Computed values

dissociative electron attachment to gas-phase BCl2(NH2) producing BCl2⁻ and NH2 / r²SCAN-D4//ωB97X-D3(BJ) (remark: not checked against measurements) / thermochemical threshold energy at 0 K: 4.36 eV
N_O defect in amorphous InGaZnO4 with a low mass density of 5.53 g cm⁻³, O site originally coordinated by Ga (1.86 Å), Zn (1.96 Å) and In (2.11 Å) / HISS (remark: a learned potential made the glass; not checked against measurements, and a related check on crystals missed; a single hole may be bound too weakly; one site in one model) / transition level below conduction band (+1/0): 1.56 eV / transition level below conduction band (0/-1): 0.92 eV / transition level above valence band (+1/0): 2.01 eV / transition level above valence band (0/-1): 2.65 eV
HfO2 in Pca21, F on O's site next to N on O's site, in its lowest form at each charge / HSE06 (remark: its two charges lie on unlike sites or axes; not checked against measurements) / transition level above valence band (+1/0): 1.75 eV / pressure coefficient of the transition level's height above the valence band (+1/0): -2 meV/GPa / pressure coefficient of the transition level's depth below the conduction band (+1/0): 11 meV/GPa
rutile TiO2 with 2 Al for Ti and 1 O vacancy in 16 formula units, lowest arrangement found, (001) film clamped to the lattice of RuO2, space group Cm, the ideal rutile cell's axes a ≤ b / PBEsol (remark: not checked against measurements; the rutile cell can't hold a distortion that may lower it) / lattice constant a: 4.466 Å / lattice constant b: 4.466 Å / lattice constant c: 2.983 Å / volume per formula unit: 29.74 Å³ / largest deviation of a cell angle from 90°: 1.1 degrees
cyclo[C(CHC)CHCHCHCH]* → CHCHCHCHCCHC* on Ni(111) / optB88-vdW//rev-vdW-DF2 (remark: the same calculation in rev-vdW-DF2 missed its lab check) / activation barrier from the adsorbed reactant: 0.94 eV
asymmetric 48.2° grain boundary (5 -7 1)/(-1 -1 1) (Σ15) in fcc Al / r2SCAN (remark: not checked against measurements; sensitive to the k-points) / grain boundary energy: 0.6 J/m²
complex of added hydrogen and a trivalent carbon center (back-bonded to three Si) near the interface in structural model 3 of SiO2-covered polar-face 4H-SiC, 0.9 Å from the SiO2/4H-SiC(000-1) C-face interface (interface 2), on the 4H-SiC side / r2SCAN (remark: one site in one model; a lower structure may be missing; the same calculation in HSE06 missed its lab check) / passivation reaction energy (negative if exothermic) exchanging atoms with H2 molecules (Fermi level at mid-gap of 4H-SiC): -1.98 eV
single Au atom on freestanding monolayer h-BN with one B vacancy / r²SCAN+rVV10 (remark: this method missed its lab check) / binding energy (at its deepest site, against the free atom, positive if bound): 3.94 eV / energy relative to the free atom (at the transition state for passing through): -3.08 eV / energy relative to bulk Au (at its deepest site): -0.12 eV / energy relative to bulk Au (at the transition state for passing through): 0.73 eV / energy relative to an adatom on the pristine sheet (at its deepest site): -3.39 eV / energy relative to an adatom on the pristine sheet (at the transition state for passing through): -2.54 eV
isolated system of one neutral silicon atom and one neutral iron atom, lowest electronic state identified / scalar-relativistic r²SCAN / highest occupied orbital energy (0.5 Å apart): -4.20 eV / highest occupied orbital energy (0.6 Å apart): -4.53 eV / highest occupied orbital energy (0.7 Å apart): -4.86 eV / highest occupied orbital energy (0.8 Å apart): -4.20 eV / highest occupied orbital energy (0.9 Å apart): -3.72 eV / highest occupied orbital energy (1 Å apart): -3.70 eV
initially bare Cu(100), after adsorbing 11.8 I per nm², reaction I(g) → I(surface), 1.01 nm² cell / rev-vdW-DF2//r²SCAN+rVV10 (remark: r2SCAN+rVV10 missed its lab check; a rebuilt layer, which a real surface needn't reach) / mean reaction energy (from zero up to this coverage): -2.18 eV
otherwise hydrogen-saturated 2×1 silicon (001) surface, band of the scissor of SiH2 bonded to Cl and Sn (one mode per cell) at the reacting site after the step SiH2Cl2(g) → SiH2Cl* + Cl* (at the two atoms of one dimer (bare Si and bare Sn)), cell area 2.4 nm² / r²SCAN+rVV10 (remark: the product may have lower forms) / harmonic wavenumber: 929 cm-1 / harmonic wavenumber with D in place of H: 672 cm-1
gas-phase dissociative attachment (e + COBr2 → Br + COBr⁻, anion made up of weakly associated fragments) / ωB97M-V//ωB97X-D3(BJ) (remark: not checked against measurements) / thermochemical threshold energy at 0 K: -1.23 eV
the gas-phase reaction SnMe3(NC4H8) → SnMe3 + NC4H8, NC4H8: pyrrolidino / ωB97M-V//PBE0-D3(BJ) (remark: not checked against measurements) / bond dissociation enthalpy at 298 K: 260.4 kJ/mol / Gibbs energy of reaction at 298 K and 1 bar: 207 kJ/mol / Gibbs energy of reaction at 500 K and 1 bar: 168 kJ/mol / Gibbs energy of reaction at 700 K and 1 bar: 130 kJ/mol
clean Ru(0001), N atom (bonded to H and 2 C, and to Ru of the surface) of intact adsorbed imidazole, θ = 0.99 nm⁻² / PBEsol ΔSCF on r²SCAN+rVV10 geometries (remark: its lab check passed, but had no case like this) / core-level N 1s binding energy (from the Fermi level, calibrated to one measured line): 400.29 eV
third transition state in the aqueous oxidation of the Si-Si bond of Si(SiH3)F2-SiH3 (a cluster model of silicon) by HO2⁻, 3 further explicit waters, etchant at 1 mol/L, multistep oxidation; at this point: Si-O forms and Si-O breaks / B3LYP-D4/C-PCM / Si-Si distance (bond to the leaving group): 2.333 Å / magnitude of the imaginary frequency: 71 cm-1 / Si-O distance (forming bond): 2.783 Å / angle between the forming bond and the bond to the leaving group: 49 degrees
amorphous In-Ga oxide (In:Ga = 3:1), O atom (bonded to 2 In and 1 Ga; 3.96 Å from the defect) at interstitial H (charge -1; as a hydroxyl; nearest metals Ga at 2.5 Å, Ga at 2.5 Å, In at 2.5 Å, In at 2.6 Å and In at 2.7 Å) / r2SCAN (remark: such values missed their lab check; a learned potential made the glass; metals trap two of the electrons, and in HSE06 such forms are almost never as stable as charge +1) / quadrupole coupling C_Q of ¹⁷O: 6.10 MHz / field-gradient asymmetry η: 0.08
quartz (SiO2) in P3221, silicon self-interstitial (Si_{i}), most favourable atomic arrangement for each defect charge / HSE06 (remark: a doubtful state; not checked against measurements) / transition level above valence band (+2/+1): 3.82 eV
clean Si-Co-Si trilayer-terminated CoSi2(111) with adsorbed N2O, adsorbed as the whole molecule, 0.91 per square nanometre / rev-vdW-DF2 (remark: not checked against measurements; at best metastable, as a reacted form is lower in r2SCAN+rVV10) / adsorption energy (negative if bound): -1.34 eV
amorphous Al2O3 surface at a coverage of 7.2 OH per nm², surface Al atom (bonded to 4 O, and to C of the adsorbate; 1.5 Å below the adsorbate-free surface's top heavy atom) beside reacted ZnEt2 (split into C2H5Zn (on O) and C2H5 (on Al)), θ = 0.45 nm⁻² / r²SCAN+rVV10 (remark: one small patch, and a learned potential made the glass; the surface is metastable, as it has a lower form; other products may be lower) / shortest bond length Al-O: 1.89 Å / longest bond length Al-O: 2.00 Å / bond length Al-C (to the adsorbate): 1.98 Å
isolated system of one neutral potassium atom and one neutral lanthanum atom, lowest electronic state found, head-on collision, vs. center-of-mass energy / scalar-relativistic CCSD(T) (remark: not checked against measurements) / distance of closest approach (at 1 eV): 2.533 Å / distance of closest approach (at 3 eV): 2.231 Å / distance of closest approach (at 10 eV): 1.877 Å / distance of closest approach (at 30 eV): 1.526 Å / distance of closest approach (at 100 eV): 1.164 Å / distance of closest approach (at 300 eV): 0.872 Å
wurtzite GaN in P63mc, F on N's site next to Mg on Ga's site, charge +1, atom: Mg with 3 N at 1.99 to 2.01 Å and 1 F at 2.05 Å, part of the defect / r2SCAN / Bader charge of Mg (ground state): 1.63 e
a shorted capacitor of polar (Pca21) Hf0.5Zr0.5O2 (001) between Ti-ended TiN(111) electrodes, 8 cation planes thick, ordered alloy, rock-salt TiN strained to fit the film, abrupt single-domain model, polarization counted from cubic fluorite, with 1/2 F added for each outermost cation at its top interface, polarized away from the top interface, at the interface that the polarization points away from / r²SCAN+rVV10 (remark: not checked against measurements) / areal density of contacts from the film's Hf to the electrode's Ti: 11.4 per nm² / shortest length of contacts from the film's Hf to the electrode's Ti: 3.07 Å / mean length of contacts from the film's Hf to the electrode's Ti: 3.42 Å / areal density of contacts from the film's Zr to the electrode's Ti: 10.1 per nm² / shortest length of contacts from the film's Zr to the electrode's Ti: 3.10 Å / mean length of contacts from the film's Zr to the electrode's Ti: 3.38 Å
NH2/NH-terminated amorphous Si3N4 (4.3 NH2/nm², 4.3 NH/nm²), (ethylcyclopentadienyl)(pyrrolyl)ruthenium adsorbed on a full inhibitor layer of acetylacetone (enol) (bound by Hacac + NH2* → C5H7O2* + NH3; 3.4 per nm²), 1.16 nm² supercell / ωB97M-V//r²SCAN+rVV10 (remark: not checked against measurements; one patch of a glass that a learned potential made; the slab has a lower form) / molecular adsorption energy (negative if bound): -0.83 eV
polar orthorhombic (Pca21) Hf0.5Zr0.5O2 with Si on 6.25% of the cation sites, (111) film at -2% biaxial strain, one quasi-random Hf15Zr15Si2O64 cell, uniform polarization reversal through the tetragonal structure / r²SCAN+rVV10 (remark: this method missed its lab check; the path passes a structure below both polar states; the tetragonal structure is distorted; real films switch at far lower fields) / intrinsic coercive field from the path's steepest slope (forward): 17.9 MV/cm / intrinsic coercive field from the path's steepest slope (backward): 11.7 MV/cm